DFT (r2SCAN) gives Ta$_4$GeB in P4/mcc a shortest Ta–B bond length of 2.43 Å and a Ge–Ge nearest-neighbor distance of 2.52 Å.

r2SCAN+rVV10 predicts that PaMn$_2$Se$_6$ in C2/m has a shortest Mn–Se bond length of 2.47 Å and a shortest Pa–Se bond length of 2.74 Å.

hybrid DFT (HSE06) predicts that Yb$_2$O$_2$Te in P-3m1 has a maximum absolute site-projected moment within Yb spheres of 0.85 μ_B.

DFT (r2SCAN) gives Tl$_3$Gd in Pm-3m an unscreened intraband plasma energy of 5.64 eV, a lowest-energy plasmon of 10.95 eV, a −ε′/ε″ (633 nm) of 0.89, a solar absorptance of an opaque sample of 26 %, a luminous transmittance T$_{lum}$ for a 10 nm thin film of 24 % and an average interband ε₂ between 800 and 2500 nm of 48.